At the r2SCAN+rVV10 level, TiHfS2Se2 in Pm (remark: doubtful: it includes the strain energy of another functional's geometry) shows a ΔH_f of -1.56 eV per atom.